crystal  functional  remark  300 °C reverse rate constant per site at unit coverages, log10(k/s⁻¹)
reaction Mo((CH3)3CN)2Cl* → Mo((CH3)3CN)2* + Cl* on Mo(110)  harmonic transition-state theory on optB88-vdW//rev-vdW-DF2  the same calculation in rev-vdW-DF2 missed its lab check on barriers; a ligand is bound by another atom than usual; the barrier may be too low, as DFT didn't follow the whole path  2.7
H loss from SiH3N(C(CH3)(NCH3))(CH3)* to give SiH2N(C(CH3)(NCH3))(CH3)* + H* on the Ru(10-11) facet  harmonic transition-state theory on optB88-vdW//rev-vdW-DF2  the same calculation in rev-vdW-DF2 missed its lab check on barriers; it probably has a faster way to split; no saddle, as the path falls straight to the products; a reactant or product has no intact minimum  6.2